First-principles data

Q: What does r2SCAN give for PdAg4Au2 [Cmmm]?
A: The absolute value of eQV_zz/h at the gold nucleus is 210 MHz and the highest zero-field quadrupole resonance frequency of the Au nuclei is 106 MHz.

Task: estimate the r2SCAN result for La5Ni2Au2 [Cmce].
Answer: absolute value of eQV_zz/h at the gold nucleus 181 MHz and highest zero-field quadrupole resonance frequency of the Au nuclei 99.6 MHz

Q: What does r2SCAN give for Cu2AuGa [Pmmn]?
A: The absolute value of eQV_zz/h at the gold nucleus is 140 MHz and the highest zero-field quadrupole resonance frequency of the Au nuclei is 71.1 MHz.

Q: What does r2SCAN give for Ca2IrPd3As4 [P-4m2]?
A: The absolute value of eQV_zz/h at the iridium nucleus is 215 MHz and the highest zero-field quadrupole resonance frequency of the Ir nuclei is 108 MHz.

Q: What does r2SCAN give for SrIr2Ga2 [Fddd]?
A: The absolute value of eQV_zz/h at the iridium nucleus is 631 MHz and the highest zero-field quadrupole resonance frequency of the Ir nuclei is 316 MHz.

Q: What does r²SCAN+rVV10 give for SrHgCl6 [P-1]?
A: The absolute value of eQV_zz/h at the mercury nucleus is 440 MHz and the highest zero-field quadrupole resonance frequency of the Hg nuclei is 225 MHz.

Task: estimate the r2SCAN result for Y3Ru2Hg [P4/mmm].
Answer: absolute value of eQV_zz/h at the mercury nucleus 60.9 MHz and highest zero-field quadrupole resonance frequency of the Hg nuclei 30.5 MHz

Task: estimate the r2SCAN result for ZrAuGaSn [Pmmm].
Answer: absolute value of eQV_zz/h at the gold nucleus 206 MHz and highest zero-field quadrupole resonance frequency of the Au nuclei 103 MHz

Q: What does r2SCAN give for LaAuSi [P-6m2]?
A: The absolute value of eQV_zz/h at the gold nucleus is 566 MHz and the highest zero-field quadrupole resonance frequency of the Au nuclei is 283 MHz.

Q: What does r2SCAN give for CrCoIr2 [Pmm2]?
A: The absolute value of eQV_zz/h at the cobalt nucleus is 2.26 MHz and the highest zero-field quadrupole resonance frequency of the Co nuclei is 0.449 MHz.

Q: What does r2SCAN give for Ta2Nb5Ir [I4/mmm]?
A: The absolute value of eQV_zz/h at the iridium nucleus is 178 MHz and the highest zero-field quadrupole resonance frequency of the Ir nuclei is 88.8 MHz.

Task: estimate the r²SCAN+rVV10 result for K2Li2PuSe4 [C2/m].
Answer: absolute value of eQV_zz/h at the lithium nucleus 0.026 MHz and highest zero-field quadrupole resonance frequency of the Li nuclei 0.014 MHz

Task: estimate the r2SCAN result for BaHgP2O7 [P-1].
Answer: absolute value of eQV_zz/h at the mercury nucleus 270 MHz and highest zero-field quadrupole resonance frequency of the Hg nuclei 147 MHz

Q: What does r2SCAN give for MnAg3Au4 [I4/mmm]?
A: The absolute value of eQV_zz/h at the gold nucleus is 54.8 MHz and the highest zero-field quadrupole resonance frequency of the Au nuclei is 30.3 MHz.

Task: estimate the r2SCAN result for La2IrGa7 [P-4m2].
Answer: absolute value of eQV_zz/h at the iridium nucleus 298 MHz and highest zero-field quadrupole resonance frequency of the Ir nuclei 149 MHz

Q: What does r²SCAN+rVV10 give for RuAuSb6 [C2/m]?
A: The absolute value of eQV_zz/h at the gold nucleus is 17.0 MHz and the highest zero-field quadrupole resonance frequency of the Au nuclei is 8.98 MHz.

Task: estimate the r2SCAN result for NiAuIn2 [Imm2].
Answer: absolute value of eQV_zz/h at the gold nucleus 168 MHz and highest zero-field quadrupole resonance frequency of the Au nuclei 95.0 MHz

Task: estimate the r2SCAN result for La8CoNi2 [C2/m].
Answer: absolute value of eQV_zz/h at the nickel nucleus 22.0 MHz and highest zero-field quadrupole resonance frequency of the Ni nuclei 11.5 MHz

Task: estimate the r2SCAN result for Rb2OsF8 [Imm2].
Answer: absolute value of eQV_zz/h at the osmium nucleus 1533 MHz and highest zero-field quadrupole resonance frequency of the Os nuclei 766 MHz

Q: What does r2SCAN give for ZrNi2Au [I-4m2]?
A: The absolute value of eQV_zz/h at the gold nucleus is 6.05 MHz and the highest zero-field quadrupole resonance frequency of the Au nuclei is 3.03 MHz.

Q: What does r2SCAN give for TaAu [P4/nmm]?
A: The absolute value of eQV_zz/h at the gold nucleus is 62.3 MHz and the highest zero-field quadrupole resonance frequency of the Au nuclei is 31.1 MHz.

Q: What does r²SCAN+rVV10 give for K3AuS2 [R-3c]?
A: The absolute value of eQV_zz/h at the gold nucleus is 810 MHz and the highest zero-field quadrupole resonance frequency of the Au nuclei is 405 MHz.

Q: What does r²SCAN+rVV10 give for KOsH2Br8 [P-1]?
A: The absolute value of eQV_zz/h at the osmium nucleus is 116 MHz and the highest zero-field quadrupole resonance frequency of the Os nuclei is 58.9 MHz.

Task: estimate the r2SCAN result for Ba2MgAu [Amm2].
Answer: absolute value of eQV_zz/h at the gold nucleus 160 MHz and highest zero-field quadrupole resonance frequency of the Au nuclei 88.4 MHz